compound & symmetry & method & density of states at the Fermi level [per eV per atom] \\
\hline
BaZn5Ga7 & Imm2 & r²SCAN & 0.31 \\
Ti$_{10}$ZnSb$_{5}$ & I422, No. 97 & r²SCAN & 0.82 \\
CaPt$_{2}$O$_{4}$ & P4$_{2}$/mmc, No. 131 & r²SCAN & 0.64 \\
orthorhombic Co1 Ge2 Mg2 Ru1 & Ibam & r²SCAN & 0.30 \\
Ca$_{2}$LaAu$_{2}$ & P2$_{1}$/m, No. 11 & r²SCAN & 0.71 \\
Ba$_{2}$Pt$_{6}$BAs & R-3m, No. 166 & r²SCAN & 0.43 \\
Y2NiSb & Amm2 & r²SCAN & 0.54 \\
Ce2MnN3 & Immm & r²SCAN & 0.70 \\
CaYPd$_{6}$ & P-6m2, No. 187 & r²SCAN & 0.45 \\
PdAl$_{3}$ & Pnma, No. 62 & r²SCAN & 0.24 \\
La$_{4}$O$_{3}$N & Cmmm, No. 65 & r²SCAN & 0.38 \\
V$_{12}$Ga$_{3}$Sb & Pmmm, No. 47 & r²SCAN & 0.97 \\
YPt2Al5 & Immm & r²SCAN & 0.26 \\
Tm$_{5}$Pt$_{4}$ & Pnma, No. 62 & r²SCAN & 0.60 \\
Mg$_{6}$Ir$_{5}$Zn & Cmmm, No. 65 & r²SCAN & 0.39 \\
Y$_{3}$Rh$_{4}$In$_{4}$ & Immm, No. 71 & r²SCAN & 0.50 \\
tetragonal Al1 Au5 Bi1 & P4/mmm & r²SCAN & 0.32 \\
FeSbTe & P2$_{1}$/c, No. 14 & r²SCAN & 0.13 \\
Sr2GaGeTe5 & Cmc21 & r²SCAN+rVV10 & 0.34 \\
Y$_{5}$IrAu$_{2}$ & Pbam, No. 55 & r²SCAN & 0.80 \\
V$_{8}$CrMn$_{2}$ & C2/m, No. 12 & r²SCAN & 1.06 \\
Zr$_{2}$IrPt$_{3}$Si$_{4}$ & P-4m2, No. 115 & r²SCAN & 0.16 \\
Sr$_{2}$SbO$_{2}$Se$_{2}$ & C2/m, No. 12 & r²SCAN & 0.28 \\
NbVWRu & F-43m, No. 216 & r²SCAN & 0.38 \\
LaNi2Cu & R3m & r²SCAN & 0.70 \\
Sc$_{8}$IrSn$_{2}$ & C2/m, No. 12 & r²SCAN & 0.71 \\
Zn$_{7}$Ga$_{12}$Al & R-3, No. 148 & r²SCAN & 0.34 \\
YPd2Sn & P21/m & r²SCAN & 0.42 \\
LaNb$_{2}$Al$_{4}$ & I4/mmm, No. 139 & r²SCAN & 0.89 \\
NaPu4Cl10 & I4/m & r²SCAN+U & 0.82 \\
Eu$_{2}$ZnP$_{2}$ & Cmc2$_{1}$, No. 36 & r²SCAN & 0.15 \\
PtAg$_{6}$Au & P4/mmm, No. 123 & r²SCAN & 0.22 \\